Simulation summary

NaCl-type tin monophosphide, Sn-site Sb, substitution level 1/16 by AM05 → near-Fermi-level density of states (DOS, window half-width ≈ 0.4 eV) 0.336 states/eV per atom